Simulation summary

When SnBi4S7 (P-3m1) (-1.2% axial strain in the [11-20] direction) is calculated with rVV10 (remark: without LO-TO splitting), the maximum zone-center phonon frequency (no LO-TO splitting) is 251 1/cm.